Computed values

PBE0-D3(BJ)//ωB97X-D3(BJ) gives gaseous CHF2Cl (name: chlorodifluoromethane) a vertical IP of 12.39 eV and an adiabatic IP of 11.84 eV.

PBE0-D3(BJ)//ωB97X-D3(BJ) gives gaseous TaHCl (name: chlorohydridotantalum) (remark: not checked against measurements; a ground state's spin is unsure) a vertical IP of 7.80 eV, an adiabatic IP of 7.48 eV, a vertical electron affinity EA_v of 1.09 eV, an adiabatic electron affinity (EA_a) of 1.17 eV and a vertical detachment energy of the anion of 1.41 eV.

ωB97M-V//ωB97X-D3(BJ) predicts that gaseous Ni(OAc) (name: (acetato)nickel) (remark: not checked against measurements) has a vertical IP of 8.13 eV and an adiabatic IP of 7.94 eV.

B2GP-PLYP-D3(BJ)//ωB97X-D3(BJ) predicts that gaseous Ta(OMe)4 (name: tetramethoxotantalum) (remark: not checked against measurements) has a vertical IP of 6.31 eV, an adiabatic IP of 4.31 eV, a vertical electron affinity EA_v of 0.32 eV, an adiabatic electron affinity (EA_a) of 0.67 eV and a vertical detachment energy of the anion of 1.06 eV.

ωB97M-V//ωB97X-D3(BJ) gives gaseous Sc(NH2)2 (name: diamidoscandium) (remark: not checked against measurements) a vertical IP of 5.81 eV, an adiabatic IP of 5.71 eV, a vertical electron affinity EA_v of 0.56 eV, an adiabatic electron affinity (EA_a) of 0.63 eV and a vertical detachment energy of the anion of 0.61 eV.

PBE0-D3(BJ)//ωB97X-D3(BJ) gives gaseous BCl3(SMe2) (name: trichloro(dimethyl sulfide)boron) (remark: not checked against measurements) a vertical IP of 9.97 eV, an ionization energy (adiabatic, cation in loosely held pieces) of 8.82 eV, an EA_ad (anion is a loosely bound fragment complex) of 0.76 eV and a vertical detachment energy of the anion (weakly bound fragments) of 4.27 eV.

B2GP-PLYP-D3(BJ)//ωB97X-D3(BJ) gives gaseous LiF (name: lithium fluoride) (remark: not checked against measurements) a vertical IP of 11.54 eV, an adiabatic IP of 11.00 eV, a vertical electron affinity EA_v of 0.33 eV and a vertical detachment energy of the anion of 0.38 eV.

PBE0-D3(BJ)//ωB97X-D3(BJ) predicts that gaseous RuO2F2 (name: difluorodioxoruthenium) (remark: not checked against measurements) has a vertical IP of 11.18 eV, an adiabatic IP of 10.86 eV, a vertical electron affinity EA_v of 2.91 eV, an adiabatic electron affinity (EA_a) of 3.43 eV and a vertical detachment energy of the anion of 3.71 eV.

r²SCAN-D4//ωB97X-D3(BJ) gives gaseous Zr(MeCp)Me (name: methyl(methylcyclopentadienyl)zirconium) (remark: not checked against measurements) a vertical IP of 5.92 eV, an adiabatic IP of 5.65 eV and a vertical electron affinity EA_v of 0.47 eV.

r²SCAN-D4//ωB97X-D3(BJ) predicts that gaseous ZrF2(NMe2)2 (name: bis(dimethylamido)difluorozirconium) (remark: not checked against measurements) has a vertical IP of 7.98 eV and an adiabatic IP of 7.30 eV.

B2GP-PLYP-D3(BJ)//ωB97X-D3(BJ) predicts that gaseous CoF (name: cobalt monofluoride) (remark: not checked against measurements; a ground state's spin is unsure) has a vertical IP of 8.53 eV, an adiabatic IP of 8.47 eV, a vertical electron affinity EA_v of 1.51 eV and an adiabatic electron affinity (EA_a) of 1.58 eV.

PBE0-D3(BJ)//ωB97X-D3(BJ) gives gaseous Al(SiH3)2 (name: bis(silyl)aluminium) (remark: not checked against measurements) a vertical IP of 7.25 eV, an adiabatic IP of 6.44 eV, a vertical electron affinity EA_v of 1.16 eV, an adiabatic electron affinity (EA_a) of 1.76 eV and a vertical detachment energy of the anion of 2.23 eV.

PBE0-D3(BJ)//ωB97X-D3(BJ) gives gaseous NHBr2 (name: dibromoamine) a vertical IP of 9.68 eV.

PBE0-D3(BJ)//ωB97X-D3(BJ) predicts that gaseous WF5(NH2) (name: amidopentafluorotungsten) (remark: not checked against measurements) has a vertical IP of 11.45 eV, an adiabatic IP of 10.20 eV, a vertical electron affinity EA_v of 2.10 eV, an adiabatic electron affinity (EA_a) of 2.55 eV and a vertical detachment energy of the anion of 3.10 eV.

PBE0-D3(BJ)//ωB97X-D3(BJ) gives gaseous TaF2Cl2 (name: dichlorodifluorotantalum) (remark: not checked against measurements) a vertical IP of 8.25 eV, an adiabatic IP of 7.35 eV, a vertical electron affinity EA_v of 0.90 eV, an adiabatic electron affinity (EA_a) of 1.80 eV and a vertical detachment energy of the anion of 2.64 eV.

r²SCAN-D4//ωB97X-D3(BJ) gives gaseous Pt(PF3)3 (name: tris(trifluorophosphine)platinum) (remark: not checked against measurements) a vertical IP of 9.40 eV, an adiabatic IP of 8.27 eV, a vertical electron affinity EA_v of 1.36 eV, an adiabatic electron affinity (EA_a) of 1.85 eV and a vertical detachment energy of the anion of 2.14 eV.

B2GP-PLYP-D3(BJ)//ωB97X-D3(BJ) gives gaseous SnH3(NHtBu) (name: (tert-butylamido)trihydridotin) (remark: not checked against measurements) a vertical IP of 8.37 eV and an adiabatic IP of 7.75 eV.

B2GP-PLYP-D3(BJ)//ωB97X-D3(BJ) predicts that gaseous disilazane has a vertical IP of 9.78 eV and an adiabatic IP of 9.23 eV.

PBE0-D3(BJ)//ωB97X-D3(BJ) predicts that gaseous Si(NH2)3 (name: triamidosilicon) (remark: not checked against measurements) has a vertical IP of 6.79 eV, an adiabatic IP of 5.42 eV, a vertical electron affinity EA_v of 0.07 eV, an adiabatic electron affinity (EA_a) of 0.60 eV and a vertical detachment energy of the anion of 1.31 eV.

r²SCAN-D4//ωB97X-D3(BJ) predicts that gaseous SiMe2(OH)2 (name: dihydroxydimethylsilane) (remark: not checked against measurements) has a vertical IP of 9.99 eV and an adiabatic IP of 9.26 eV.

PBE0-D3(BJ)//ωB97X-D3(BJ) predicts that gaseous MoO2Cl(NEtMe) (name: chloro(ethylmethylamido)dioxomolybdenum) (remark: not checked against measurements) has a vertical IP of 9.34 eV, a vertical electron affinity EA_v of 0.66 eV, an adiabatic electron affinity (EA_a) of 1.61 eV and a vertical detachment energy of the anion of 2.54 eV.

B2GP-PLYP-D3(BJ)//ωB97X-D3(BJ) gives gaseous ClF5 (name: chlorine pentafluoride) (remark: not checked against measurements) a vertical IP of 13.48 eV, an adiabatic IP of 12.74 eV, a vertical electron affinity EA_v of 1.29 eV, an adiabatic electron affinity (EA_a) of 4.10 eV and a vertical detachment energy of the anion of 6.56 eV.

B2GP-PLYP-D3(BJ)//ωB97X-D3(BJ) gives gaseous Si(CH2tBu)(OMe)3 (name: trimethoxy(neopentyl)silane) (remark: not checked against measurements) a vertical IP of 9.70 eV and an adiabatic IP of 8.78 eV.